DFT results

Os in P6_3/mmc, unsupported nanowire of diameter 0.95 nm with its axis along [10-10], made, 24 atoms per period by PBEsol on rescaled r2SCAN geometries (remark: functionals differ widely on its moments) → largest atomic magnetic moment 0.07 μB, lowest atomic magnetic moment (negative if opposed to the largest) 0.00 μB, net sum of the atomic magnetic moments (per 24-atom cell) 0.52 μB
m-HfO2, bismuth dopant on a hafnium site, overall spin moment 1 μB when the defect charge is 0, 0 μB when it is -1 by HSE06 hybrid DFT (remark: one charge is never the lowest (negative U); the host also self-traps holes; such values missed their lab check) → emission width at 0 K (hole capture at charge -1) 0.52 eV
dissociation of adsorbed AlH3Br into adsorbed AlH3 and Br on Mo(110) by rev-vdW-DF2 (remark: this method puts whole depositions too far uphill; a bond is so stretched that an adsorbate may be little more than its pieces) → reaction energy (each species adsorbed separately) -0.30 eV
amorphous gallium-zinc oxide (1:1 Ga:Zn), O atom (bonded to 2 Ga and 1 Zn at 1.85 to 2.10 Å), defect-free, melt-quenched sample 2 by r2SCAN with semicore states (remark: such values missed their lab check; a learned potential made the glass) → quadrupole coupling C_Q of ¹⁷O 5.35 MHz